Calculated properties

formula & symmetry & system & theory & remark & result \\
\hline
ZrPtGe & No. 62 & DFT-r2SCAN optimised structure, b_0 < a_0 < c_0 & r2SCAN + spin-orbit coupling + Boltzmann transport with a constant mean free path & the same calculation in r2SCAN missed its lab check; its Fermi surface is small, so slight doping could change this greatly & ordinary Hall coefficient R_0 at 295 K in a weak field parallel to a (negative for electron-like carriers) -271 ×10⁻¹⁰ m³/C; ordinary Hall effect (OHE) coefficient in a weak b-axis magnetic field at 295 K (negative for electrons) 39.7 ×10⁻¹⁰ m³/C; normal Hall coefficient at 295 K in a weak magnetic field parallel to c (negative for n-type conduction) 125 ×10⁻¹⁰ m³/C; orientationally averaged weak-field ordinary Hall coefficient at 295 K -35.7 ×10⁻¹⁰ m³/C \\
B20 PdAl & - & after r2SCAN structural relaxation & PBEsol + Boltzmann transport with a constant mean free path & the same calculation in r2SCAN missed its lab check & ordinary R_H at 295 K (low-field limit, negative if electron-like) 7.51 ×10⁻¹⁰ m³/C \\
famatinite Cu3SbS4 & I-42m & r2SCAN structure & r2SCAN + Boltzmann transport with a constant relaxation time & this method missed its lab check on Hall coefficients for a constant mean free path; it has a gap, or nearly one, in some functional, so may be no metal; the mean Hall coefficient's sign depends on the scattering that is assumed & ordinary Hall coefficient R_0 at 295 K in a weak field parallel to a (negative for electron-like carriers) -29.6 ×10⁻¹⁰ m³/C; normal Hall coefficient at 295 K in a weak magnetic field parallel to c (negative for n-type conduction) -65.5 ×10⁻¹⁰ m³/C; orientationally averaged weak-field ordinary Hall coefficient at 295 K -41.6 ×10⁻¹⁰ m³/C \\
Ag & Fm-3m & - & PBEsol + Boltzmann transport with electron-phonon scattering & the same calculation in r2SCAN missed its lab check on Hall coefficients for a constant mean free path & ordinary R_H at 295 K (low-field limit, negative if electron-like) -0.749 ×10⁻¹⁰ m³/C; phonon-limited μ_H(295 K) 47 cm2/V·s \\
AlB2-type ZrB2 & No. 191 & - & RPBE + Boltzmann transport with electron-phonon scattering & the same calculation in r2SCAN missed its lab check on Hall coefficients for a constant mean free path & ordinary Hall coefficient R_0 at 295 K in a weak field parallel to a (negative for electron-like carriers) -24.5 ×10⁻¹⁰ m³/C; normal Hall coefficient at 295 K in a weak magnetic field parallel to c (negative for n-type conduction) -14.2 ×10⁻¹⁰ m³/C; orientationally averaged weak-field ordinary Hall coefficient at 295 K -21.1 ×10⁻¹⁰ m³/C; Hall mobility μ_H limited by electron-phonon scattering (T = 295 K, from orientationally averaged quantities) 400 cm2/V·s \\
LaSn2 & No. 65 & at the r2SCAN equilibrium geometry, lattice constants ordered a < c < b & r2SCAN + spin-orbit coupling + Boltzmann transport with a constant mean free path & the same calculation in r2SCAN missed its lab check & ordinary Hall coefficient R_0 at 295 K in a weak field parallel to a (negative for electron-like carriers) 9.87 ×10⁻¹⁰ m³/C; ordinary Hall effect (OHE) coefficient in a weak b-axis magnetic field at 295 K (negative for electrons) -4.15 ×10⁻¹⁰ m³/C; normal Hall coefficient at 295 K in a weak magnetic field parallel to c (negative for n-type conduction) 4.50 ×10⁻¹⁰ m³/C; orientationally averaged weak-field ordinary Hall coefficient at 295 K 3.40 ×10⁻¹⁰ m³/C \\
antiperovskite Y3InC & - & after r2SCAN structural relaxation & r2SCAN + spin-orbit coupling + Boltzmann transport with a constant relaxation time & the same calculation in r2SCAN missed its lab check on Hall coefficients for a constant mean free path; its Fermi surface is small, so slight doping could change this greatly & ordinary R_H at 295 K (low-field limit, negative if electron-like) -307 ×10⁻¹⁰ m³/C \\
La3Tl5 & No. 63 & DFT-r2SCAN optimised structure, b_0 < a_0 < c_0 & LAK + Boltzmann transport with a constant mean free path & the same calculation in r2SCAN missed its lab check & ordinary Hall coefficient R_0 at 295 K in a weak field parallel to a (negative for electron-like carriers) -5.92 ×10⁻¹⁰ m³/C; ordinary Hall effect (OHE) coefficient in a weak b-axis magnetic field at 295 K (negative for electrons) -2.09 ×10⁻¹⁰ m³/C; normal Hall coefficient at 295 K in a weak magnetic field parallel to c (negative for n-type conduction) -2.29 ×10⁻¹⁰ m³/C; orientationally averaged weak-field ordinary Hall coefficient at 295 K -3.44 ×10⁻¹⁰ m³/C \\
B2 RhZn & - & after r2SCAN structural relaxation & r2SCAN + spin-orbit coupling + Boltzmann transport with a constant relaxation time & the same calculation in r2SCAN missed its lab check on Hall coefficients for a constant mean free path & ordinary R_H at 295 K (low-field limit, negative if electron-like) 1.49 ×10⁻¹⁰ m³/C \\
HfGeTe & P4/nmm & r2SCAN structure & PBEsol + Boltzmann transport with a constant relaxation time & the same calculation in r2SCAN missed its lab check on Hall coefficients for a constant mean free path; so anisotropic that a polycrystal's value can lie far from the mean & ordinary Hall coefficient R_0 at 295 K in a weak field parallel to a (negative for electron-like carriers) -3.39 ×10⁻¹⁰ m³/C; normal Hall coefficient at 295 K in a weak magnetic field parallel to c (negative for n-type conduction) 2.56 ×10⁻¹⁰ m³/C; orientationally averaged weak-field ordinary Hall coefficient at 295 K -1.41 ×10⁻¹⁰ m³/C \\
maslovite (BiPtTe) & - & after r2SCAN structural relaxation & HSE06 + Boltzmann transport with a constant mean free path & the same calculation in r2SCAN missed its lab check; without dispersion, so weakly bound layers or chains may lie too far apart; the mean Hall coefficient's sign depends on the scattering that is assumed & ordinary R_H at 295 K (low-field limit, negative if electron-like) 0.218 ×10⁻¹⁰ m³/C \\
Y5Pd2In4 & No. 55 & r2SCAN cell and atomic positions, with b > a > c & LAK + Boltzmann transport with a constant relaxation time & the same calculation in r2SCAN missed its lab check on Hall coefficients for a constant mean free path; a component's sign depends on the scattering that is assumed; so anisotropic that a polycrystal's value can lie far from the mean & ordinary Hall coefficient R_0 at 295 K in a weak field parallel to a (negative for electron-like carriers) -3.79 ×10⁻¹⁰ m³/C; ordinary Hall effect (OHE) coefficient in a weak b-axis magnetic field at 295 K (negative for electrons) 2.29 ×10⁻¹⁰ m³/C; normal Hall coefficient at 295 K in a weak magnetic field parallel to c (negative for n-type conduction) 0.832 ×10⁻¹⁰ m³/C; orientationally averaged weak-field ordinary Hall coefficient at 295 K -0.220 ×10⁻¹⁰ m³/C \\
A15 Mo3Si & No. 223 & after r2SCAN structural relaxation & r2SCAN + spin-orbit coupling + Boltzmann transport with a constant mean free path & the same calculation in r2SCAN missed its lab check; the mean Hall coefficient's sign depends on the scattering that is assumed & ordinary R_H at 295 K (low-field limit, negative if electron-like) -0.504 ×10⁻¹⁰ m³/C \\
B19′ ZrCu martensite & - & r2SCAN-optimized geometry with lattice parameters a < b < c & r2SCAN + spin-orbit coupling + Boltzmann transport with a constant relaxation time & the same calculation in r2SCAN missed its lab check on Hall coefficients for a constant mean free path; the lattice has imaginary phonons at 295 K in one or more functionals; the mean Hall coefficient's sign depends on the scattering that is assumed & orientationally averaged weak-field ordinary Hall coefficient at 295 K -0.549 ×10⁻¹⁰ m³/C \\
LaRu3Si2 & No. 191 & after r2SCAN structural relaxation & r2SCAN + spin-orbit coupling + Boltzmann transport with a constant mean free path & the same calculation in r2SCAN missed its lab check; the mean Hall coefficient's sign depends on the scattering that is assumed; so anisotropic that a polycrystal's value can lie far from the mean & ordinary Hall coefficient R_0 at 295 K in a weak field parallel to a (negative for electron-like carriers) 2.10 ×10⁻¹⁰ m³/C; normal Hall coefficient at 295 K in a weak magnetic field parallel to c (negative for n-type conduction) -17.5 ×10⁻¹⁰ m³/C; orientationally averaged weak-field ordinary Hall coefficient at 295 K -4.43 ×10⁻¹⁰ m³/C \\
hR6-CaSi2 & - & after r2SCAN structural relaxation & r2SCAN + Boltzmann transport with a constant mean free path & this method missed its lab check; the bands' parts of the mean Hall coefficient nearly cancel, so unequal scattering could change even its sign; so anisotropic that a polycrystal's value can lie far from the mean & ordinary Hall coefficient R_0 at 295 K in a weak field parallel to a (negative for electron-like carriers) 10.3 ×10⁻¹⁰ m³/C; normal Hall coefficient at 295 K in a weak magnetic field parallel to c (negative for n-type conduction) -18.9 ×10⁻¹⁰ m³/C; orientationally averaged weak-field ordinary Hall coefficient at 295 K 0.577 ×10⁻¹⁰ m³/C \\
YNiAl4 & Cmcm & r2SCAN structure, axes a < c < b & r2SCAN + spin-orbit coupling + Boltzmann transport with a constant mean free path & the same calculation in r2SCAN missed its lab check; so anisotropic that a polycrystal's value can lie far from the mean & ordinary Hall coefficient R_0 at 295 K in a weak field parallel to a (negative for electron-like carriers) 3.74 ×10⁻¹⁰ m³/C; ordinary Hall effect (OHE) coefficient in a weak b-axis magnetic field at 295 K (negative for electrons) 1.02 ×10⁻¹⁰ m³/C; normal Hall coefficient at 295 K in a weak magnetic field parallel to c (negative for n-type conduction) 2.02 ×10⁻¹⁰ m³/C; orientationally averaged weak-field ordinary Hall coefficient at 295 K 2.26 ×10⁻¹⁰ m³/C \\
BaSb3 & No. 12 & structure relaxed with r2SCAN, axes chosen so that a > b > c & r2SCAN + spin-orbit coupling + Boltzmann transport with a constant relaxation time & the same calculation in r2SCAN missed its lab check on Hall coefficients for a constant mean free path; without dispersion, so weakly bound layers or chains may lie too far apart; the mean Hall coefficient's sign depends on the scattering that is assumed; so anisotropic that a polycrystal's value can lie far from the mean & orientationally averaged weak-field ordinary Hall coefficient at 295 K 10.3 ×10⁻¹⁰ m³/C \\
ZrCuGe & No. 62 & DFT-r2SCAN optimised structure, b_0 < a_0 < c_0 & r2SCAN + Boltzmann transport with a constant mean free path & this method missed its lab check & ordinary Hall coefficient R_0 at 295 K in a weak field parallel to a (negative for electron-like carriers) 3.46 ×10⁻¹⁰ m³/C; ordinary Hall effect (OHE) coefficient in a weak b-axis magnetic field at 295 K (negative for electrons) 3.42 ×10⁻¹⁰ m³/C; normal Hall coefficient at 295 K in a weak magnetic field parallel to c (negative for n-type conduction) 1.01 ×10⁻¹⁰ m³/C; orientationally averaged weak-field ordinary Hall coefficient at 295 K 2.63 ×10⁻¹⁰ m³/C \\
MgGa & No. 88 & after r2SCAN structural relaxation & PBEsol + Boltzmann transport with a constant relaxation time & the same calculation in r2SCAN missed its lab check on Hall coefficients for a constant mean free path & ordinary Hall coefficient R_0 at 295 K in a weak field parallel to a (negative for electron-like carriers) -0.399 ×10⁻¹⁰ m³/C; normal Hall coefficient at 295 K in a weak magnetic field parallel to c (negative for n-type conduction) 1.53 ×10⁻¹⁰ m³/C; orientationally averaged weak-field ordinary Hall coefficient at 295 K 0.244 ×10⁻¹⁰ m³/C \\
Mg3Pt2Al & Fd-3m & r2SCAN structure & HSE06 + Boltzmann transport with a constant relaxation time & the same calculation in r2SCAN missed its lab check on Hall coefficients for a constant mean free path & ordinary R_H at 295 K (low-field limit, negative if electron-like) -1.04 ×10⁻¹⁰ m³/C \\
HfGa2-type TiAl2 & - & after r2SCAN structural relaxation & HSE06 + Boltzmann transport with a constant mean free path & the same calculation in r2SCAN missed its lab check; so anisotropic that a polycrystal's value can lie far from the mean & ordinary Hall coefficient R_0 at 295 K in a weak field parallel to a (negative for electron-like carriers) -0.855 ×10⁻¹⁰ m³/C; normal Hall coefficient at 295 K in a weak magnetic field parallel to c (negative for n-type conduction) -1.57 ×10⁻¹⁰ m³/C; orientationally averaged weak-field ordinary Hall coefficient at 295 K -1.09 ×10⁻¹⁰ m³/C \\
low-temperature triclinic IrTe2 & - & r2SCAN-optimized geometry with lattice parameters a < b < c & r2SCAN + spin-orbit coupling + Boltzmann transport with a constant mean free path & the same calculation in r2SCAN missed its lab check; without dispersion, so weakly bound layers or chains may lie too far apart; the mean Hall coefficient's sign depends on the scattering that is assumed; so anisotropic that a polycrystal's value can lie far from the mean & orientationally averaged weak-field ordinary Hall coefficient at 295 K 4.30 ×10⁻¹⁰ m³/C \\
Cu3Au-type LiAu3 & - & after r2SCAN structural relaxation & LAK + Boltzmann transport with a constant mean free path & the same calculation in r2SCAN missed its lab check; the mean Hall coefficient's sign depends on the scattering that is assumed & ordinary R_H at 295 K (low-field limit, negative if electron-like) -0.318 ×10⁻¹⁰ m³/C \\